Simulation summary

SnPo (F-43m), (110) face, 5.1 Å thin film; HSE06; calculated band gap: 1.4 eV
MgPb3S3Se (Amm2); HSE06; a-axis length: 4.139 Å; cell length b: 8.331 Å; cell length c: 11.69 Å; density: 6.767 g/cm3; average nearest-neighbor distance: 2.805 Å; Mg–neighbour distance averaged over the 6 closest atoms: 2.785 Å
LaAuGaAl2 (Imm2); PBEsol (remark: without LO-TO splitting); highest-frequency Γ mode without LO–TO splitting: 343 cm^-1
Ca2Ir5B4 (Fmmm); HSE06; DOS near E_F (about ±0.4 eV): 0.240 states/eV per atom
WP2 (Cmc21), Au substituting for W, 12.5% Au; PBEsol (remark: doubtful: the average over energy may be far from the value at the Fermi level itself, and can even change the other way); DOS near E_F (about ±0.4 eV): 0.277 states/eV per atom
MgBeSe2 (Cm); PET-MAD-S 1.6+D3(BJ) (machine-learned potential); incompressibility: 61 GPa
In3AlN3P (Cm), (010) face, 10.7 Å thin film; HLE16; ionization energy: 5.5 eV
Pd2NiSn4 (R-3m); PBEsol; incompressibility: 109 GPa
ThCr2Si2-type ErFe2Ge2; HSE06; net magnetic moment μ: 1.1 Bohr magnetons per atom
güggenite (MgCu2O3), Ir replacing Mg (Ir_Mg), 1 of 8 replaced; PBEsol (remark: doubtful); DOS near E_F (about ±0.4 eV): 0.380 states/eV per atom; total spin moment per cell: 0.088 μ_B
ordered Cs0.2Rb0.8Br (I4/mmm), (110) face, 3.5 Å thin film; vdW-DF-C09 (remark: doubtful: it includes the strain energy of another functional's geometry); surface energy per unit area: 0.2 J m-2
HfNbN2 (Pbcm), (110) face, 8.0 Å thin film; HISS+SOC; DOS near E_F (about ±0.2 eV): 0.323 states/eV per atom